Computed values

Task: estimate the r2SCAN molecular dynamics result for one impact of a neutral 50 eV Ar atom on α-quartz SiO$_2$(0001) with 9.7 geminal silanols per nm² (incident along the normal, aimed at a point 0.1 Å from the highest Si atom, on a line that passes 1.36 Å from O at the top and 1.42 Å from O 0.2 Å below the top, slab at 0 K, depths below the host's highest atom, negative above it) (remark: the total energy wasn't well conserved; one trajectory, not a mean).
Answer: kinetic energy of the substrate at t = 0.8 fs 0.00 eV, kinetic energy of the substrate at t = 5 fs 0.00 eV, kinetic energy of the substrate at t = 9.2 fs 0.03 eV, kinetic energy of the substrate at t = 13.5 fs 0.76 eV, kinetic energy of the substrate at t = 19 fs 9.44 eV and kinetic energy of the substrate at t = 21.1 fs 17.65 eV

Q: What does r2SCAN+rVV10 give for a polar o-phase (Pca21) ZrO$_2$ (001) film with 6 layers of metal ions and vacuum on both sides (polar axis c, 1×2 cell, with 2 × (OH⁻ added on the positive face and H⁺ added on the negative face), doped with 1 Zn for Zr and 1 O vacancy per 53 Å² cell, dopants in the outermost cation layer at the polarization's positive face) (remark: this method missed its lab check; the doped film is only metastable; the doped film is only metastable with the dopants in the middle; includes a rearrangement of a face with the dopants in the middle)?
A: The dopant segregation energy referenced to the mid-film site, negative when segregation is favored is -0.383 eV per Zn.

Task: estimate the r2SCAN+rVV10//rev-vdW-DF2 result for the N$_2$O* → N$_2$* + O* step on an Ir(111) slab with 2.5 Me-amd per nm² already adsorbed (1.61 nm² cell, Me-amd: N,N'-dimethylacetamidinate) (remark: the same calculation in rev-vdW-DF2 missed its lab check on clean surfaces' barriers).
Answer: forward activation barrier from the adsorbed reactant 0.06 eV, reverse barrier referenced to the products adsorbed separately 2.05 eV and E$_{TS}$ relative to the gas-phase reactant -1.19 eV

Task: estimate the LAK on r2SCAN geometries result for an O atom (bonded to 1 In and 2 Zn; 3.99 Å from the defect) at an O vacancy holding one H (charge +1; as H on metal; the missing O was bonded to 1 In and 3 Zn; nearest metals Zn at 1.7 Å, Zn at 2.0 Å, Zn at 2.3 Å, In at 2.8 Å and In at 3.1 Å) in non-crystalline In-Zn oxide of metal composition In:Zn = 1:2 (remark: such values missed their lab check; a learned potential made the glass; includes a lasting rearrangement of the glass).
Answer: ¹⁷O quadrupole coupling constant (C_Q) 4.02 MHz

Q: What does r2SCAN+rVV10 with HSE06 band edges give for the Ba$_{Zn}$ defect in tetragonal ordered Mg$_{0.5}$Zn$_{0.5}$Se [#115] (an ordered alloy, in the growth that favours it most, with chemical potentials relative to the elements of -3.17 eV for Ba and 0 eV for Zn) (remark: not converged with the cell's size; not checked against measurements)?
A: The formation energy in the 0 charge state with the Fermi level at the valence band maximum is 1.73 eV and the formation energy with the Fermi level at midgap is 1.73 eV.

Task: estimate the r2SCAN+rVV10 result for 2,4-pentanedione (enol form) adsorbed on the bare (100) surface of TaC (coverage 0.78 per nm², intact).
Answer: shortest interfacial C-Ta bond, adsorbate C to substrate Ta 2.35 Å, shortest interfacial O-Ta bond, adsorbate O to substrate Ta 2.07 Å, largest adsorption-induced change in C-O bond length 0.208 Å, largest-magnitude change in C-C bond length on adsorption (signed) 0.115 Å and largest adsorption-induced change in O-H bond length -0.052 Å

Task: estimate the DFT-HSE06 result for P on Si's site next to vanadium (V, which isn't a vacancy) on Si's site in 4H-SiC [P63mc] (in its lowest form at each charge) (remark: not checked against measurements).
Answer: lowest principal value of the defect elastic dipole, q = +1, Fermi energy at the valence-band maximum (expansion positive) -4.3 eV, middle principal elastic dipole moment at charge +1, Fermi level at VBM (sign convention: positive expands the crystal) 2.4 eV and largest eigenvalue of the defect force-dipole tensor at charge +1, with the Fermi level at the valence band edge (positive when the defect expands the lattice) 6.4 eV

Q: What does r2SCAN ΔSCF on r2SCAN+rVV10 geometries give for a surface In atom (bonded to 5 O; 1.5 Å below the adsorbate-free surface's top heavy atom) beside the adsorbed product of the step O-H* + InMe3 → O-InMe2* + CH4 on hydroxyl-terminated bixbyite In$_2$O$_3$(111) with 3.4 bridging OH groups per square nanometer (coverage 0.56 per nm²) (remark: its lab check passed, but had no case like this; the product may have lower forms)?
A: The binding energy offset of the indium 3d5/2 photoemission peak from the substrate's own peak is 0.50 eV, the In 3d5/2 initial-state shift vs. the substrate line is 0.46 eV and the final-state term of ΔE$_B$(In 3d5/2) relative to the substrate peak is 0.04 eV.

Task: estimate the LAK on r2SCAN geometries result for an O atom (bonded to 2 In and 1 Ga; 3.78 Å from the defect) at an O vacancy (charge 0; the missing O was bonded to 2 In and 1 Ga; nearest metals In at 1.7 Å, Ga at 1.9 Å, In at 2.4 Å, In at 3.4 Å and In at 3.4 Å) in non-crystalline In-Ga oxide of metal composition In:Ga = 2:1 (remark: such values missed their lab check; a learned potential made the glass; it may ionize in a larger cell).
Answer: ¹⁷O quadrupole coupling constant (C_Q) 3.40 MHz

Task: estimate the LAK on r2SCAN geometries result for an O atom (neighbours Ga at 1.89 Å (which has 4 O), Zn at 1.92 Å (3 O), Zn at 2.06 Å (4 O), Zn at 2.29 Å (4 O); 2.72 Å from the defect) at an O vacancy (charge +2; the missing O was bonded to 1 Ga and 3 Zn; nearest metals Zn at 2.0 Å, Zn at 2.4 Å, Zn at 2.6 Å, Ga at 2.6 Å and Zn at 3.0 Å) in non-crystalline Ga-Zn oxide of metal composition Ga:Zn = 1:5 (remark: such values missed their lab check; a learned potential made the glass).
Answer: ¹⁷O quadrupole coupling constant (C_Q) 2.91 MHz and quadrupolar asymmetry parameter η$_Q$ 0.65

Task: estimate the harmonic transition-state theory on rev-vdW-DF2 result for the reaction AlH(iPr-amd)* → Al(iPr-amd)* + H* on Al-terminated Ni2Al3(10-11) (iPr-amd: N,N'-diisopropylacetamidinate) (remark: this method missed its lab check on barriers).
Answer: log10(k$_f$/s⁻¹) at 200 °C 7.1, log10(k$_f$/s⁻¹) at 300 °C 8.7, log10(k$_f$/s⁻¹) at 400 °C 9.9 and lg(k$_{rev}$/s⁻¹) at 300 °C, site-normalised, unit coverages 11.0

Q: What does rev-vdW-DF2 give for an ordered monolayer of the carboxylic acid C13H10O2 (R-COOH → RCOO* + H*, R = biphenyl-4-yl, H* on a surface anion) on uncoated GaN(10$\bar{1}$0) substrate (3.04 molecules per nm², 1 per cell) (remark: this kind of calculation missed its lab check; such changes were mostly too negative)?
A: The vacuum level shift ΔE$_{vac}$ on coating, excluding band bending is -1.52 eV.

Q: What does DFT-r2SCAN give for polar Pca2₁ HfO$_2$ containing Sr on 6.25% of cation sites together with compensating O-site vacancies on 3.12% of O sites ((111) film at 0% biaxial strain, one quasi-random Hf30Sr2O62 cell, uniform polarization reversal with oxygen crossing the cation planes, through Pbcm) (remark: not checked against measurements)?
A: The ΔE$_{sw}$ (switching barrier) is 153.7 meV per formula unit, the ΔE between final and initial polarization states, E$_{final}$ − E$_{initial}$, with dopants kept on their original sites is 0.0 meV per formula unit and the P$_s$ along c (ΔP/2) is 64.5 μC/cm2.

Q: What does r2SCAN ΔSCF on r2SCAN+rVV10 geometries give for a Cl atom (bonded to Cl) of intact adsorbed Cl2 on bare AlN(10-10) (coverage 1.08 per nm²) (remark: its lab check passed, but had no case like this; at best metastable, as a reacted form is lower)?
A: The Cl 2p3/2 BE (vs. E$_{vac}$ of the adsorbate-free surface, one-point calibration to experiment) is 202.25 eV.

Task: estimate the PBEsol on r2SCAN geometries result for Pd-site Y in amorphous Pd$_{80}$Si$_{20}$ (mean over sites) (remark: not checked against measurements; a learned potential made the glass).
Answer: site-substitution energy against elemental bulk Y and Pd -1.59 eV

Task: estimate the r2SCAN-D4//rev-vdW-DF2 result for solid Sr(C5Me5)2(thf)2 (molecular crystal, space group C2/c, 4 formula units per primitive cell) (remark: the same calculation in rev-vdW-DF2 missed its lab check on differences between like compounds; melting and decomposition are ignored; this method overstates metal-organics' vapor pressures, on average over tenfold).
Answer: log₁₀(P$_{sat}$/Pa) at 25 °C -8.5, log₁₀(P$_{sat}$/Pa) at 225 °C 2.4, log₁₀(P$_{sat}$/Pa) at 275 °C 3.9, log₁₀(P$_{sat}$/Pa) at 325 °C 5.1 and T$_{subl}$ at p$_{sat}$ = 1 Torr 490 K

Task: estimate the DFT-PBEsol result for the band of the rock of CH3 bonded to O (2 modes per cell) at the reacting site before the step OMe* → O* + CH3* (earlier: OMe is adsorbed alone) on clean (0001) surface of ruthenium (1.0 nm² cell) (remark: such values missed their lab check in r2SCAN+rVV10).
Answer: harmonic vibrational frequency (intensity-weighted average) 1106 cm-1

Task: estimate the r2SCAN+rVV10//rev-vdW-DF2 result for the reaction Al(N(CH3)2)* → Al* + N(CH3)2* on Al/Cu-terminated θ-CuAl2(101) (remark: this method puts whole depositions too far uphill).
Answer: reaction energy at infinite separation of the adsorbed species -0.09 eV

Q: What does DFT-PBEsol give for an individual Ga atom on the (100) surface of Pd (remark: the same calculation in r2SCAN+rVV10 missed its lab check on metal adatoms)?
A: The atomic adsorption energy with respect to the isolated atom (negative means binding) is -5.065 eV.

Task: estimate the r2SCAN on PBEsol geometries result for randomly placed Mo atoms on Ta sites in Ta2N [P-3m1] (12.1 per 100 lattice sites, or 18% of the Ta sites).
Answer: approximate percentage of the projected density of states at E$_F$ on N atoms 6 % and approximate percentage of the projected density of states at E$_F$ on Mo atoms 28 %

Q: What does r2SCAN+rVV10 give for an adatom of Cl on free-standing monolayer GaTe (remark: not checked against measurements)?
A: The zero-charge defect formation energy, Cl$_2$ gas reservoir is 0.00 eV.

Q: What does DD-PBE0 give for interstitial F in a non-crystalline In-Ga-Zn mixed oxide (In:Ga:Zn = 1:1:2 by moles of metal) (mean over sites) (remark: a learned potential made the glass; not checked against measurements; a lower hop is often missed; one hop doesn't show how mobile it is)?
A: The minimum hopping barrier E$_b$ of F in charge state -1 is 1.10 eV.

Q: What does DFT-r2SCAN give for N on O's site near the interface of amorphous Al2O3 on amorphous InGa3Zn2O8 (0.2 Å into the amorphous InGa3Zn2O8 from interface 1, at a site bonded to 1 Al + 1 Ga + 1 Zn, Fermi level at the VBM of amorphous InGa3Zn2O8, against N2 molecules and O2 molecules) (remark: one site in one model; not converged with the cell's size; not checked against measurements)?
A: The defect formation energy E$_f$ for q = +1 is 3.71 eV.

Q: What does DFT-PBEsol give for the band of the symmetric stretch of H bonded to Mo and Si (mixed with the antisymmetric stretch of H bonded to Mo and Si; one mode per cell) at the reacting site after the step SiH2Cl* → SiH2* + Cl* (earlier: SiH2Cl2 dissociates at its bond to Cl) on clean (110) surface of molybdenum (1.1 nm² cell) (remark: not checked against measurements; the product may have lower forms)?
A: The IR band intensity per simulation cell (electric field along the surface normal) is 6.4 km/mol.

Q: What does r2SCAN+rVV10 give for ZnEt2 adsorbed on a free monolayer of MoSe2 (coverage 0.66 per nm², intact) (remark: not checked against measurements)?
A: The E$_{ad}$ (negative values indicate attraction to the surface) is -0.51 eV.

Q: What does DFT-r2SCAN give for Cu_Si at the coincidence interface of Pnma NiSi(010) and WC-type TaN(0001) terminated by Ta (substituting for Si 1.0 Å from the interface plane, one solute atom per 1.42 nm², matched at 5:19 surface cells, rotated by 7.4°, TaN strained by 3.5% and -3%) (remark: not checked against measurements; an idealized interface, with no sites tried inside the TaN)?
A: The ΔE$_{seg}$ from a substitutional site in bulk NiSi (negative = attractive) is -0.44 eV.

Task: estimate the r2SCAN+rVV10 result for Ca/Si co-doped rocksalt Al$_{0.67}$Sc$_{0.33}$N with 2.08% Ca and 2.08% Si on the cation sites (stress-free, one quasi-random Al30Sc16SiCaN48 cell).
Answer: effective coordination number (ECN) of Si 6.0, mean bond length of silicon atoms 1.973 Å, effective coordination number (ECN) of N 5.7 and mean bond length of nitrogen atoms 2.097 Å

Task: estimate the DFT-HSE06 result for interstitial O near the interface of SiO2 on the polar faces of 4H-SiC (0.3 Å into the 4H-SiC from interface 1, the Si face, (0001), of 4H-SiC against SiO2, bonded to 1 C + 1 Si at charge 0, bonded to 4 Si at charge -2, Fermi level at the VBM of 4H-SiC, against O2 molecules) (remark: one site in one model; not checked against measurements).
Answer: defect formation energy E$_f$ for q = 0 -0.71 eV

Q: What does HSE06 ΔSCF give for a Si atom (bonded to 3 O at 1.62 to 1.63 Å and 1 Si at 2.60 Å; 1.3 Å from the defect's centre; 3.5 Å into the amorphous SiO2 from the interface) at an O vacancy (charge 0; 3.4 Å into the amorphous SiO2 from the interface) in a stack of (001)-oriented monoclinic HfO$_2$ on amorphous SiO$_2$ (remark: atoms' shifts narrowly missed their lab check; one small model of the interface; the frozen core made Si's shifts 12% too large in test molecules)?
A: The Si 2p core-level shift relative to the same atom in the defect-free structure is -0.62 eV.

Q: What does TASK give for an interstitial H atom near the interface of In$_{0.5}$Ga$_{0.5}$As strained in-plane to InP(001) (1.1 Å into the InP from interface 1, bonded to 1 P at charge +1, bonded to 2 In at charge -1) (remark: one site in one model; one charge is only metastable; its depth differs with its charge; the same calculation in HSE06 missed its lab check)?
A: The defect transition level (+1/0) above E$_V$ of In$_{0.5}$Ga$_{0.5}$As is 1.05 eV.

Task: estimate the DFT-HSE06 result for O interstitial near the amorphous Al$_2$O$_3$/amorphous SiO$_2$ interface (0.3 Å into the amorphous SiO2 from interface 2, bonded to 1 Al + 1 O + 1 Si at charge 0, bonded to 3 Al at charge -2) (remark: one site in one model; a metastable level; its depth differs with its charge; this method missed its lab check; includes rebonding).
Answer: energy of the vertical -1 → -2 charge transition level measured from the valence band edge of amorphous Al$_2$O$_3$ 4.22 eV, E$_{rel}$ (q: -1 → -2, after the vertical transition) 2.60 eV and ΔQ (-1/-2) 9.8 amu^½ Å

Q: What does ωB97X-D3(BJ) give for gaseous SbCl2(NiPr2) (name: dichloro(diisopropylamido)antimony)?
A: The distance from central Sb to ligand Cl is 2.346 Å, the interatomic distance d(Sb-N) is 1.965 Å, the ∠Cl–Sb–Cl is 94 °, the smallest Cl–Sb–N bond angle is 97 ° and the maximum bond angle θ(Cl-Sb-N) is 98 °.